Relaxed structures from a DFT study of interstitial O near the interface of amorphous ZrO2 on amorphous Al2O3

They can include metastable forms and reference structures, such as a clean host or a free molecule. Learned potentials proposed many of the starting structures, and made any amorphous part.

A periodic cell (Al104O317Zr80, charge +2), relaxed in HSE06:
501
Lattice="11 11 0 -11 11 0 0 0 23.5601" pbc="T T T"
Al -3.313 5.705 0
Al 3.253 18.166 0.141
O 0.7 4.543 0.156
O 0.69 15.516 0.194
Zr -0.004 17.562 0.189
Zr -0.013 6.566 0.255
Zr 1.063 9.502 0.431
Zr 1.059 20.493 0.41
O 3.858 5.375 0.484
O -4.029 7.226 0.548
O 7.098 7.203 0.489
Zr -6.397 13.286 0.45
Zr 4.627 13.261 0.48
O -1.397 3.083 0.55
O -8.742 11.167 0.585
O 2.267 11.17 0.57
O -1.431 14.072 0.587
O 3.715 16.452 0.604
Zr -2.928 12.778 0.828
Zr 8.114 12.785 0.806
Zr 7.99 8.889 0.992
O -0.96 19.286 1.03
O -1.082 8.219 1.092
Zr -3.062 8.891 1.101
Zr -6.582 10.03 1.072
Zr 4.438 10.002 1.069
O 1.578 18.585 1.305
O -2.486 10.925 1.39
O 8.541 10.922 1.364
O 1.374 7.63 1.486
O 4.336 7.731 1.452
O -6.678 7.806 1.477
O -3.601 4.988 1.63
O -3.604 15.955 1.612
O 0.841 1.964 1.685
O 6.272 9.773 1.724
O 0.863 12.979 1.713
O -4.77 9.839 1.787
Zr -5.651 5.821 1.919
Zr 5.345 5.745 1.971
O 4.317 12.038 2.016
O -6.715 12.085 1.991
O -6.031 14.655 2.048
O 4.991 14.655 2.024
O -0.825 5.786 2.143
O -0.827 16.851 2.101
Zr -0.026 3.813 2.213
Zr -0.007 14.83 2.213
O 0.603 9.94 2.365
O 0.67 20.867 2.371
O -4.098 12.612 2.56
O 6.935 12.598 2.563
O 3.194 9.82 2.658
O -7.755 9.874 2.715
Zr -8.954 11.611 2.783
Zr 2.043 11.605 2.792
Zr -0.356 8.114 3.045
Zr -0.384 19.094 3.047
O 1.594 4.333 3.108
O 8.463 8.934 3.071
O -2.57 8.98 3.137
O 1.584 15.357 3.129
Zr 2.932 7.884 3.27
Zr 2.965 18.933 3.301
Zr -2.712 5.349 3.421
O 3.894 6.104 3.391
O -4.352 6.713 3.394
O 6.635 6.688 3.386
Zr 7.42 10.763 3.384
Zr -2.718 16.346 3.421
O 3.925 17.147 3.403
Zr -3.614 10.796 3.461
O -1.524 3.59 3.605
Zr -5.831 13.36 3.623
Zr 5.179 13.371 3.619
O -1.516 14.624 3.611
O 1.219 18.118 3.934
O 1.209 7.093 4.021
O -7.702 12.565 4.142
O 3.292 12.58 4.134
O -1.956 11.73 4.194
O 9.023 11.706 4.212
O -4.059 14.923 4.219
O 6.951 14.925 4.229
O -1.608 6.987 4.372
O -1.609 17.973 4.375
O -4.941 9.594 4.497
O 6.088 9.606 4.461
O -10.034 11.755 4.473
O 0.975 11.751 4.491
Zr 2.673 4.937 4.645
Zr 2.703 15.967 4.64
O -6.581 14.892 4.727
O 4.429 14.901 4.716
Zr -3.525 7.968 4.885
Zr 7.475 7.964 4.869
O -0.1 19.984 4.942
O -0.099 8.993 4.95
Zr -2.644 13.499 5.026
Zr 8.337 13.495 5.034
O 3.484 8.408 5.108
O -4.509 12.438 5.12
O -7.532 8.404 5.173
O 6.45 12.489 5.164
Zr -0.612 10.839 5.529
Zr 10.397 10.838 5.521
O 1.803 3.373 5.665
O -3.455 5.99 5.697
O 8.512 9.616 5.661
O -2.512 9.664 5.675
O 1.839 14.391 5.674
O -3.451 16.982 5.68
Zr -0.026 7.147 6.009
Zr -8.661 12.396 5.987
Zr 2.335 12.396 5.988
Zr -5.14 15.758 5.99
Zr 5.863 15.752 5.995
Zr -0.044 18.158 6.027
O 1.65 5.895 6.187
Zr -6.202 9.465 6.181
Zr 4.791 9.45 6.151
O 1.644 16.929 6.156
O -0.967 1.943 6.27
O -0.751 5.203 6.303
O 4.147 11.408 6.318
O -0.982 12.927 6.274
O -0.746 16.183 6.291
O -6.846 11.433 6.359
O 4.193 5.905 6.476
O 4.185 16.899 6.46
O 6.514 8.329 6.639
O -3.226 3.494 6.7
O -4.479 8.332 6.669
O -3.254 14.485 6.688
O -9.704 10.858 6.758
O 1.293 10.859 6.784
Zr 0.765 4.129 7.238
O -6.075 14.267 7.196
O 4.913 14.266 7.196
Zr 0.779 15.137 7.229
O 1.134 8.08 7.428
Zr 5.751 12.415 7.436
O 1.13 19.101 7.427
Zr -2.464 5.285 7.52
Zr -5.22 12.424 7.48
Zr -2.453 16.251 7.506
Zr -3.165 9.705 7.59
Zr 7.828 9.716 7.559
O -1.059 10.459 7.593
O 9.936 10.479 7.575
O 7.787 11.817 7.61
O -1.571 18.297 7.631
Zr 2.905 6.892 7.692
O -1.6 7.318 7.666
O -3.196 11.816 7.658
Zr 2.912 17.911 7.666
O 1.639 2.319 7.928
O -5.153 10.366 7.948
O 5.839 10.358 7.932
O 1.599 13.315 7.92
O -4.537 5.298 7.963
O -7.205 8.742 7.982
O 3.792 8.732 7.956
O -4.523 16.311 7.959
Zr -1.443 1.626 8.235
Zr -1.401 12.593 8.256
O -0.946 3.741 8.421
Zr 0.768 9.859 8.448
O -0.942 14.713 8.409
Zr 0.766 20.889 8.438
O 1.587 16.468 8.537
O 1.588 5.44 8.56
O 4.029 11.999 8.926
O -6.903 12.051 8.994
Zr -5.845 15.249 9.007
Zr 5.143 15.233 9.025
O 6.196 13.413 9.211
O -4.762 13.459 9.218
O 4.131 6.056 9.43
O 8.425 9.261 9.446
O 4.125 17.063 9.433
O 0.017 0.749 9.502
O -2.596 9.27 9.495
Zr 4.343 10.039 9.538
O 0.048 11.715 9.526
O -2.328 16.564 9.529
O -2.379 5.581 9.555
Zr -6.645 10.054 9.557
O 3.26 14.643 9.745
O 3.277 3.637 9.783
O 2.23 10.386 9.815
O -8.769 10.46 9.775
Zr -8.717 12.785 9.803
Zr 2.286 12.79 9.788
Zr -1.455 18.424 9.842
Zr -1.517 7.444 9.899
O 0.091 8.694 10.04
O 0.112 19.717 10.021
O -2.039 2.196 10.094
O -1.993 13.16 10.119
O -5.204 8.519 10.181
O 5.801 8.504 10.162
O 2.334 7.387 10.287
O 2.332 18.404 10.313
Zr 2.196 5.31 10.481
Zr 2.177 16.327 10.473
Zr -1.381 4.071 10.607
O 0.894 14.691 10.63
Zr -1.339 15.043 10.588
O 0.869 3.726 10.651
O 5.847 10.929 10.72
O -5.135 10.968 10.729
O -5.383 15.077 11.048
O -0.27 17.039 11.045
O -0.366 6.059 11.093
Zr -6.51 7.287 11.081
Zr 4.508 7.274 11.072
Zr 7.344 9.598 11.137
Zr -5.432 12.909 11.053
Zr 5.628 12.879 11.075
O 5.627 15.038 11.051
Zr -3.685 9.618 11.193
Zr -0.795 0.853 11.423
O -7.315 9.139 11.442
Zr 1.586 8.933 11.549
O 3.694 9.089 11.496
Zr -0.764 11.851 11.465
O -7.319 12.612 11.498
O 3.719 12.629 11.461
O -2.493 18.789 11.492
O -2.534 7.847 11.592
Zr 1.588 19.952 11.554
O 1.282 1.437 11.763
O 1.326 12.425 11.756
O -2.714 11.309 11.927
O 8.244 11.354 11.87
O -2.742 4.48 12.144
O -2.717 15.47 12.093
O -0.829 2.722 12.235
O 3.283 5.936 12.223
O -4.822 6.558 12.203
O 6.211 6.6 12.208
O -0.779 13.744 12.246
Al -4.43 15.859 12.227
O 3.292 16.901 12.194
Al -4.47 4.827 12.272
O 0.011 10.105 12.306
O -0.047 21.105 12.265
Al 0.875 3.171 12.363
Al 0.928 14.16 12.361
Al -0.149 17.26 12.817
Al -0.232 6.271 12.857
Al -8.288 12.213 12.94
Al 2.769 12.207 12.922
O -4.534 13.07 12.871
O 6.492 13.123 12.897
O 1.139 7.44 13.002
O 1.178 18.459 12.995
Al -3.44 7.347 13.103
O 7.238 9.091 13.114
Al -3.304 18.323 13.054
O 0.634 4.758 13.231
O -4.023 9.094 13.161
O 0.765 15.779 13.189
O -8.888 10.439 13.387
Al 8.133 12.37 13.448
O 2.146 10.498 13.487
Al -2.882 12.328 13.476
O 2.21 2.911 13.551
O 2.21 13.847 13.593
O -1.797 17.281 13.63
O -1.892 6.324 13.709
Al 2.729 6.62 13.797
O 4.278 11.676 13.822
O 9.8 11.735 13.837
O -1.147 11.762 13.832
Al 2.771 17.572 13.789
O -6.797 11.656 13.879
O -4.384 4.604 14.042
O -4.341 15.637 13.985
Al 0.297 21.656 14.015
Al -2.593 4.562 14.107
O -7.417 8.165 14.129
Al 0.337 10.674 14.075
Al -2.55 15.548 14.066
O 3.467 8.177 14.285
Al -5.382 12.544 14.349
O -2.339 2.836 14.429
Al -7.423 9.988 14.426
Al 5.664 12.551 14.373
O -2.354 13.819 14.409
Al 3.663 10.03 14.456
O 4.41 5.934 14.706
Al 6.985 9.735 14.728
O -3.977 11.471 14.695
O 7.078 11.502 14.684
O 4.386 16.843 14.688
Al 1.485 4.034 14.832
O 6.926 7.26 14.824
Al -4.16 9.694 14.82
Al 1.534 15.073 14.834
O -4.233 7.301 14.897
O 0.852 1.194 14.985
Al 5.093 7.593 14.962
Al -0.792 2.104 15.056
O 5.313 9.419 15.061
Al -0.797 13.11 15.084
O 1.9 5.798 15.203
Al -6.08 7.521 15.186
O 0.819 12.165 15.175
Al -5.546 15.66 15.236
O 1.954 16.817 15.239
Al 5.407 15.595 15.308
O -5.822 9.517 15.43
O -0.251 9.658 15.408
O -0.202 20.672 15.396
O -0.192 3.812 15.524
O -5.806 13.882 15.452
O -0.163 14.816 15.46
O 5.256 13.779 15.604
O -2.8 9.149 15.822
O 8.214 9.189 15.873
O -2.544 16.18 15.93
O -2.6 5.204 15.982
O -8.008 10.703 15.957
O 3.189 10.884 15.994
Al -2.821 7.276 16.067
Al -2.731 18.305 16.059
O 2.312 3.135 16.216
Al -8.873 12.237 16.174
Al 2.181 12.377 16.229
O 2.383 14.191 16.202
O -0.972 18.078 16.311
O -1.038 7.051 16.426
Al -1.759 10.437 16.514
O -1.478 12.222 16.467
O 9.698 12.244 16.519
Al -0.819 5.134 16.63
Al 9.291 10.453 16.567
Al -0.753 16.172 16.561
Al -0.087 8.515 16.718
Al 0.052 19.482 16.664
O 5.113 7.339 16.822
Al 1.921 6.324 16.858
O -6.648 7.367 16.854
O -5.128 15.806 17.038
Al 2.227 17.253 16.969
O 5.803 15.803 17.1
Al -6.7 10.363 17.187
Al -5.636 13.59 17.233
O 3.838 7.356 17.323
O 1.616 18.925 17.329
O 1.451 7.952 17.384
Al 5.545 13.568 17.403
Al -3.315 15.57 17.45
Al -3.392 4.717 17.542
Al 4.047 10.69 17.513
O -6.007 11.947 17.464
O -3.847 13.813 17.503
O 0.681 16.521 17.521
O 0.692 5.403 17.592
O 7.3 13.901 17.588
O -3.665 7.114 17.672
Al -2.619 12.607 17.71
O -3.405 18.122 17.733
O 3.471 6.008 17.765
O -0.757 9.755 17.84
O -3.11 10.947 17.759
O 7.968 11.095 17.765
O 5.352 11.88 17.799
Al 8.585 12.729 17.761
O -0.683 20.707 17.82
O -8.807 12.369 17.912
Al 2.287 3.105 18
Al -5.39 7.679 18.006
O 2.587 12.499 17.955
Al 2.553 14.401 17.983
O 5.272 9.532 18.052
O -1.45 15.322 18.068
O 3.157 16.215 18.066
O -1.472 4.389 18.152
O -5.47 9.42 18.167
Al 6.108 8.023 18.316
O -8.027 10.039 18.439
O -6.95 14.518 18.427
O 2.688 10.136 18.524
Al 5.004 5.149 18.601
O 4.347 14.221 18.641
Al 6.548 10.658 18.692
Al 4.842 16.041 18.676
Al -4.117 10.203 18.946
Al 2.111 19.624 18.884
Al 1.978 8.645 18.959
O 1.144 14.554 19.069
O 1.045 3.551 19.186
O -3.413 15.971 19.233
Al 0.147 16.067 19.186
O -3.447 5.119 19.289
Al 0.02 5.083 19.308
O 5.449 6.725 19.33
O -1.968 12.961 19.276
O -1.841 2.054 19.372
O -5.702 6.64 19.374
O 7.2 9.038 19.427
Al -2.883 17.67 19.435
Al -0.36 21.345 19.445
Al -3.045 6.924 19.49
Al -0.418 10.432 19.453
Al -8.396 11.448 19.487
Al 2.472 11.584 19.596
O -1.294 6.782 19.679
O -3.387 8.795 19.715
Al -2.174 14.707 19.738
O -1.182 17.661 19.672
Al -2.264 3.828 19.809
O 0.677 11.757 19.774
O 0.618 19.925 19.81
O 0.529 9.007 19.898
O -10.198 11.577 19.892
O 1.082 6.266 20.208
O 2.959 7.966 20.233
O 1.145 17.188 20.196
O 2.989 18.93 20.22
O -4.385 11.412 20.275
O 6.597 11.522 20.305
O -8.284 13.061 20.318
O -5.751 15.526 20.339
Al 0.927 2.285 20.439
Al 0.81 13.469 20.447
O 9.328 10.692 20.54
O 2.587 13.088 20.538
O 5.246 15.484 20.48
O -1.674 10.752 20.613
Al -7.114 14.325 20.561
Al 3.872 14.254 20.634
Al 0.03 18.491 20.625
Al -0.086 7.549 20.67
Al -2.821 12.238 20.726
Al 8.2 12.275 20.709
O -0.684 15.005 20.711
O -0.836 4.248 20.794
O -7.356 10.662 20.82
O 3.646 10.715 20.792
O -3.207 14 21.02
O 7.711 14.02 21.006
O -3.659 18.09 21.014
Al 5.781 6.154 21.109
Al 2.629 6.367 21.089
Al 2.677 17.323 21.079
Al -5.331 6.094 21.225
O -3.773 6.948 21.216
Al 7.175 8.852 21.191
O 2.897 4.583 21.367
Al -3.834 8.681 21.432
Al -7.109 8.897 21.43
Al 3.892 8.968 21.396
O 2.92 15.551 21.427
Al -5.809 11.309 21.451
Al 5.191 11.349 21.478
O -6.006 13.306 21.543
O 4.955 13.266 21.643
O -5.41 9.385 21.68
O 5.586 9.42 21.657
Al -4.639 14.458 21.83
O 4.362 6.967 21.89
Al 6.303 14.466 21.859
O -6.72 6.972 21.977
O 0.423 2.433 22.134
O 0.405 13.388 22.212
Al 9.459 10.613 22.308
O -0.014 19.019 22.298
O 0.002 8.01 22.363
Al -1.592 10.605 22.381
O -4.515 16.11 22.43
O 8.271 9.32 22.521
O -2.632 12.012 22.503
O 8.474 12.05 22.462
Al -0.699 3.879 22.608
O -4.665 5.06 22.616
O -2.713 9.272 22.636
Al -0.689 14.809 22.641
O 1.91 17.379 22.72
O 2 6.426 22.79
O -1.603 16.441 22.917
O -1.641 5.503 23.003
O 0.001 21.928 23.046
O -7.937 8.944 23.088
O 3.126 8.915 23.086
O -0.037 10.866 23.084
Al 2.469 4.576 23.161
O -5.966 11.4 23.223
O 5.037 11.362 23.248
Al 2.462 15.578 23.195
O 2.733 2.8 23.443
Al 1.235 1.562 23.526
Al 3.517 7.111 23.54
O -4.474 13.75 23.492
O 6.557 13.677 23.495
O 2.757 13.814 23.511
Al 1.302 12.603 23.557
Al -3.258 16.651 23.552

A periodic cell (Al104O317Zr80, charge +1, net moment 1 μB), relaxed in HSE06:
501
Lattice="11 11 0 -11 11 0 0 0 23.5601" pbc="T T T"
O 0.699 4.53 0.147
Al 3.265 18.158 0.112
Zr -0.006 6.553 0.246
O 0.691 15.512 0.187
Zr 0.002 17.556 0.184
Zr 1.06 9.487 0.415
Zr -6.388 13.284 0.44
Zr 1.056 20.487 0.389
O -1.407 3.08 0.533
O 3.859 5.368 0.484
O 7.096 7.2 0.502
Zr 4.618 13.256 0.473
O -4.026 7.212 0.554
O -8.746 11.161 0.568
O 2.266 11.16 0.565
O -1.43 14.073 0.578
O 3.72 16.442 0.585
Zr -2.931 12.783 0.815
Zr 8.107 12.785 0.793
Zr 7.992 8.882 0.985
O -0.968 19.274 1.027
O -1.088 8.205 1.089
Zr -3.062 8.883 1.086
Zr -6.584 10.023 1.056
Zr 4.43 9.995 1.061
O 1.575 18.581 1.301
O 4.329 7.725 1.447
O -2.499 10.924 1.392
O 8.53 10.92 1.365
O 1.37 7.622 1.484
O -6.679 7.796 1.459
O -3.598 4.975 1.622
O -3.598 15.953 1.617
O 0.834 1.953 1.668
O 6.267 9.763 1.716
O 0.859 12.97 1.705
O -4.775 9.823 1.778
Zr -5.649 5.814 1.908
Zr 5.345 5.74 1.964
O 4.312 12.036 2.013
O -6.717 12.081 1.985
O 4.986 14.652 2.021
O -0.826 5.772 2.133
O -6.028 14.655 2.051
O -0.818 16.846 2.102
Zr -0.03 3.8 2.197
Zr -0.011 14.823 2.205
O 0.604 9.93 2.355
O 0.666 20.858 2.359
O -4.102 12.615 2.554
O 6.934 12.599 2.563
O 3.196 9.816 2.656
O -7.758 9.868 2.698
Zr -8.961 11.604 2.766
Zr 2.037 11.597 2.784
Zr -0.355 8.109 3.037
Zr -0.379 19.084 3.04
O 1.586 4.321 3.104
O 8.462 8.928 3.068
O -2.569 8.976 3.129
O 1.582 15.343 3.126
Zr 2.933 7.878 3.263
Zr 2.961 18.924 3.279
Zr -2.71 5.342 3.413
O 3.892 6.099 3.388
O -4.351 6.704 3.388
O 6.633 6.682 3.392
Zr -3.616 10.795 3.433
Zr 7.415 10.758 3.36
Zr -2.72 16.341 3.425
O 3.923 17.14 3.39
O -1.528 3.576 3.595
Zr -5.84 13.357 3.62
Zr 5.173 13.371 3.617
O -1.519 14.614 3.605
O 1.223 18.102 3.927
O 1.211 7.084 4.019
O -7.718 12.571 4.128
O 3.29 12.57 4.133
O -1.969 11.72 4.202
O 9.007 11.686 4.223
O -4.057 14.925 4.227
O 6.95 14.924 4.225
O -1.604 6.982 4.364
O -1.609 17.967 4.375
O -4.932 9.599 4.491
O 6.098 9.614 4.466
O -10.039 11.742 4.466
O 0.967 11.748 4.483
Zr 2.666 4.932 4.634
Zr 2.696 15.968 4.632
O -6.585 14.889 4.733
O 4.424 14.902 4.712
Zr -3.521 7.966 4.877
Zr 7.475 7.96 4.871
O -0.093 8.991 4.942
O -0.089 19.975 4.935
Zr -2.652 13.494 5.028
Zr 8.332 13.487 5.032
O -7.529 8.405 5.149
O 3.49 8.41 5.101
O -4.521 12.448 5.123
O 6.435 12.503 5.177
Zr -0.615 10.833 5.532
Zr 10.396 10.826 5.523
O 1.798 3.373 5.665
O -3.451 5.99 5.692
O -2.498 9.641 5.684
O 8.532 9.583 5.679
O 1.836 14.389 5.673
O -3.452 16.981 5.693
Zr -0.018 7.15 6.005
Zr -8.67 12.392 5.976
Zr 2.328 12.392 5.981
Zr -5.143 15.754 6
Zr 5.865 15.753 5.988
Zr -0.047 18.149 6.026
O 1.66 5.896 6.186
Zr -6.206 9.461 6.165
Zr 4.79 9.453 6.151
O 1.64 16.924 6.157
O -0.972 1.932 6.264
O -0.744 5.206 6.302
O -6.849 11.431 6.334
O 4.136 11.409 6.333
O -0.985 12.923 6.278
O -0.748 16.171 6.289
O 4.203 5.912 6.483
O 4.185 16.902 6.458
O 6.51 8.33 6.64
O -3.224 3.497 6.693
O -4.485 8.329 6.659
O -3.251 14.478 6.695
O -9.707 10.855 6.76
O 1.282 10.856 6.776
Zr 0.771 4.136 7.244
O -6.077 14.269 7.209
O 4.914 14.271 7.193
Zr 0.777 15.128 7.229
O 1.139 8.083 7.427
Zr 5.758 12.422 7.436
O 1.127 19.096 7.426
Zr -2.459 5.286 7.516
Zr -5.238 12.418 7.481
Zr -2.454 16.242 7.512
Zr -3.172 9.7 7.588
Zr 7.828 9.717 7.562
O -1.066 10.463 7.596
O 9.939 10.474 7.582
O 7.795 11.818 7.611
O -1.559 18.276 7.639
Zr 2.912 6.892 7.692
O -1.595 7.318 7.667
O -3.21 11.812 7.658
Zr 2.909 17.906 7.668
O 1.623 2.319 7.924
O -5.163 10.359 7.939
O 5.842 10.363 7.929
O 1.607 13.307 7.921
O -4.534 5.305 7.955
O -7.213 8.74 7.971
O 3.797 8.732 7.958
O -4.522 16.301 7.97
Zr -1.429 1.621 8.236
Zr -1.418 12.593 8.259
O -0.945 3.74 8.416
Zr 0.762 9.864 8.45
O -0.942 14.709 8.417
Zr 0.768 20.882 8.441
O 1.583 16.46 8.538
O 1.591 5.454 8.563
O -6.937 12.028 8.95
O 4.063 12.021 8.955
Zr -5.844 15.245 9.03
Zr 5.148 15.24 9.017
O -4.785 13.443 9.235
O 6.217 13.431 9.202
O 4.133 6.062 9.45
O 8.42 9.241 9.442
O 4.124 17.064 9.428
O 0.028 0.742 9.504
O -2.6 9.27 9.494
Zr -6.653 10.048 9.549
Zr 4.348 10.046 9.537
O 0.03 11.719 9.531
O -2.336 16.556 9.537
O -2.375 5.581 9.551
O 3.265 14.642 9.744
O 3.27 3.639 9.771
O -8.773 10.443 9.786
O 2.231 10.42 9.784
Zr -8.712 12.783 9.793
Zr 2.281 12.787 9.795
Zr -1.453 18.413 9.843
Zr -1.514 7.444 9.898
O 0.094 8.697 10.044
O 0.108 19.712 10.027
O -2.022 2.189 10.097
O -2.012 13.163 10.125
O -5.207 8.515 10.176
O 5.799 8.499 10.183
O 2.332 7.391 10.318
O 2.329 18.399 10.308
Zr 2.196 5.31 10.491
Zr 2.178 16.319 10.472
O 0.868 3.731 10.649
Zr -1.379 4.068 10.609
O 0.899 14.68 10.635
Zr -1.355 15.039 10.603
O 5.869 10.933 10.714
O -5.141 10.966 10.711
O 5.619 15.039 11.046
O -0.275 17.026 11.05
O -0.367 6.062 11.095
Zr -6.513 7.284 11.08
Zr 4.487 7.289 11.096
Zr 7.352 9.594 11.141
Zr -5.399 12.904 11.093
Zr 5.609 12.882 11.052
O -5.386 15.066 11.072
Zr -3.692 9.615 11.191
Zr -0.775 0.856 11.434
O -7.315 9.132 11.445
O 3.686 9.13 11.457
Zr -0.773 11.847 11.472
O -7.299 12.618 11.482
O 3.706 12.625 11.468
O -2.49 18.78 11.494
O -2.537 7.849 11.588
Zr 1.581 8.933 11.569
Zr 1.588 19.951 11.557
O 1.302 1.444 11.753
O 1.316 12.414 11.764
O -2.728 11.313 11.933
O 8.271 11.336 11.878
O -2.744 4.468 12.133
O -2.737 15.47 12.114
O -0.814 2.734 12.239
O 3.275 5.912 12.225
O -4.821 6.554 12.196
O 6.196 6.596 12.243
O 3.288 16.901 12.19
Al -4.47 4.822 12.265
O -0.001 10.1 12.309
O -0.783 13.742 12.25
Al -4.454 15.851 12.271
O -0.026 21.112 12.277
Al 0.889 3.179 12.367
Al 0.927 14.154 12.367
Al -0.15 17.25 12.822
Al -0.232 6.275 12.861
Al -8.266 12.225 12.935
Al 2.761 12.196 12.927
O -4.521 13.077 12.909
O 6.492 13.101 12.874
O 1.132 7.448 13.013
O 1.173 18.453 12.991
Al -3.441 7.342 13.1
O 7.235 9.082 13.114
Al -3.291 18.313 13.053
O 0.672 4.781 13.225
O -4.026 9.091 13.158
O 0.767 15.773 13.195
O -8.881 10.466 13.406
Al 8.144 12.364 13.446
O 2.146 10.472 13.476
Al -2.875 12.32 13.498
O 2.213 2.906 13.552
O 2.215 13.844 13.591
O -1.793 17.271 13.639
O -1.898 6.313 13.692
Al 2.721 6.588 13.816
O -6.76 11.646 13.846
O 4.278 11.657 13.817
O -1.143 11.752 13.836
O 9.83 11.754 13.832
Al 2.763 17.573 13.785
O -4.39 4.591 14.03
Al -10.679 10.679 14.044
O -4.357 15.605 14.027
Al -2.599 4.555 14.114
O -7.44 8.173 14.133
O 3.538 8.154 14.132
Al 0.335 10.655 14.081
Al -2.561 15.54 14.097
O -2.345 2.828 14.426
Al -7.421 10.011 14.439
Al 3.676 10.005 14.433
Al -5.368 12.529 14.388
Al 5.666 12.542 14.354
O -2.339 13.812 14.425
O 4.42 5.895 14.696
Al 6.985 9.726 14.73
O -3.966 11.453 14.705
O 7.079 11.491 14.674
O 4.392 16.841 14.668
Al 1.495 4.069 14.843
O 6.944 7.244 14.811
Al -4.164 9.68 14.824
Al 1.541 15.073 14.841
O -4.245 7.307 14.892
Al 5.122 7.548 14.858
O 0.856 1.205 15.056
Al -0.782 2.117 15.07
O 5.316 9.386 15.063
Al -0.781 13.103 15.089
Al -6.097 7.52 15.177
O 0.836 12.154 15.155
O 1.968 16.817 15.241
O 1.923 5.813 15.257
Al -5.568 15.614 15.29
Al 5.406 15.589 15.301
O -5.831 9.489 15.432
O -0.23 9.631 15.417
O -0.201 20.666 15.396
O -0.199 3.829 15.5
O -5.784 13.826 15.539
O -0.152 14.811 15.475
O 5.251 13.766 15.588
O -2.807 9.153 15.828
O 8.214 9.179 15.872
O -2.622 5.197 15.966
O -7.966 10.789 15.96
O 3.185 10.851 15.979
O -2.538 16.181 15.951
Al -2.844 7.289 16.075
Al -2.736 18.298 16.067
O 2.356 3.189 16.181
Al -8.842 12.333 16.23
Al 2.19 12.358 16.221
O 2.396 14.176 16.193
O -0.978 18.08 16.331
O -1.083 7.062 16.402
Al -1.733 10.411 16.53
O -1.438 12.203 16.473
O 9.671 12.237 16.509
Al -0.834 5.158 16.615
Al 9.287 10.447 16.567
Al -0.74 16.176 16.578
Al -0.054 8.461 16.723
Al 0.053 19.48 16.67
O -6.707 7.33 16.841
O 4.996 7.405 16.761
Al 2.078 6.228 16.998
O -5.146 15.889 17.047
Al 2.279 17.275 16.971
O 3.744 7.505 17.087
O 5.798 15.801 17.089
Al -6.698 10.333 17.187
Al -5.554 13.445 17.319
O 1.621 18.941 17.337
O 1.456 7.893 17.432
Al 5.53 13.532 17.386
Al -3.39 4.694 17.534
Al 4.037 10.647 17.499
O -5.77 11.773 17.466
O -3.792 13.839 17.501
Al -3.361 15.621 17.471
O 0.715 16.534 17.511
O 0.61 5.469 17.576
O 7.273 13.881 17.575
O -3.7 7.109 17.664
Al -2.578 12.612 17.712
O -3.457 18.105 17.725
O -0.727 9.72 17.841
O -3.062 10.945 17.779
O 7.961 11.079 17.765
O 5.339 11.844 17.778
Al 8.567 12.723 17.755
O -0.687 20.702 17.819
O -8.603 12.547 17.945
O 2.579 12.487 17.945
Al 2.48 3.389 17.972
O 3.137 5.237 18.034
Al -5.43 7.628 17.997
O 5.267 9.503 18.046
Al 2.553 14.39 17.975
O -1.508 4.358 18.122
O -1.407 15.364 18.104
O 3.167 16.189 18.07
O -5.515 9.35 18.178
Al 6.05 7.978 18.337
O -8.061 10.089 18.413
O 2.683 10.124 18.523
Al 4.856 5.066 18.587
O -6.666 14.22 18.551
O 4.353 14.191 18.636
Al 6.542 10.63 18.685
Al 4.851 16 18.676
Al -4.173 10.225 18.894
Al 2.107 19.666 18.885
Al 1.977 8.625 18.961
O 1.149 14.547 19.065
O 1.114 3.574 19.165
Al 0.162 16.064 19.167
O -3.459 5.12 19.281
Al 0.064 5.063 19.274
O 5.345 6.672 19.289
O -1.943 12.975 19.283
O -3.389 15.987 19.256
O -1.865 2.05 19.362
O -5.731 6.605 19.372
O 7.175 9.009 19.427
Al -2.888 17.69 19.436
Al -0.354 21.372 19.428
Al -3.061 6.943 19.476
Al -0.414 10.414 19.451
Al -8.377 11.522 19.461
Al 2.468 11.57 19.588
O -1.325 6.821 19.69
O -3.419 8.821 19.688
Al -2.162 14.722 19.742
O -1.197 17.738 19.678
Al -2.262 3.832 19.795
O -10.203 11.631 19.788
O 0.675 11.75 19.764
O 0.629 19.965 19.828
O 0.542 9.01 19.927
O 1.053 6.26 20.233
O 2.954 7.95 20.237
O 1.134 17.202 20.188
O 2.992 18.939 20.2
O -4.384 11.411 20.265
O 6.59 11.508 20.296
Al 0.943 2.321 20.406
Al 0.806 13.458 20.438
O -5.744 15.512 20.391
O 9.333 10.7 20.531
O -8.297 13.034 20.458
O 2.584 13.075 20.533
O 5.25 15.459 20.484
O -1.666 10.753 20.613
Al 3.868 14.239 20.632
Al -7.082 14.27 20.569
Al 0.035 18.521 20.623
Al -0.098 7.55 20.675
Al -2.819 12.236 20.715
Al 8.192 12.274 20.701
O -0.673 15.022 20.719
O -0.822 4.236 20.764
O -7.331 10.659 20.783
O 3.64 10.701 20.791
O -3.194 14.002 21.024
O 7.722 14.023 21.013
O -3.709 18.084 20.994
Al 5.753 6.132 21.089
Al 2.626 6.334 21.059
Al 2.675 17.324 21.058
Al -5.333 6.087 21.212
O -3.794 6.966 21.199
Al 7.154 8.84 21.193
O 2.914 4.562 21.369
Al -3.838 8.703 21.403
Al -7.107 8.909 21.41
Al 3.883 8.948 21.396
Al -5.801 11.312 21.448
O 2.915 15.547 21.409
Al 5.184 11.337 21.475
O -5.977 13.278 21.57
O 4.953 13.253 21.641
O -5.412 9.387 21.702
O 5.575 9.418 21.668
Al -4.639 14.479 21.811
Al 6.301 14.463 21.849
O 4.363 6.971 21.892
O -6.726 6.965 21.961
O 0.412 2.426 22.116
O 0.399 13.381 22.203
Al 9.452 10.605 22.293
O 0.009 19.033 22.306
O 0.012 8.019 22.377
Al -1.591 10.604 22.375
O -4.511 16.12 22.441
O 8.271 9.303 22.508
O -2.64 12.004 22.5
O 8.45 12.031 22.458
Al -0.696 3.868 22.583
O -4.658 5.061 22.605
O -2.712 9.268 22.625
Al -0.688 14.81 22.629
O 1.912 17.373 22.708
O 2.002 6.411 22.78
O -1.601 16.448 22.92
O -1.638 5.498 22.985
O -0.009 21.919 23.034
Al 2.474 4.566 23.147
O -7.939 8.94 23.071
O 3.116 8.908 23.088
O -0.041 10.876 23.093
O -5.961 11.395 23.227
O 5.034 11.36 23.248
Al 2.46 15.572 23.178
Al 1.244 1.567 23.502
O 2.737 2.796 23.456
Al 3.516 7.099 23.529
Al 1.286 12.585 23.547
O 6.548 13.679 23.493
O -4.465 13.767 23.494
O 2.75 13.806 23.499
Al -3.307 5.696 23.553
Al -3.256 16.649 23.555
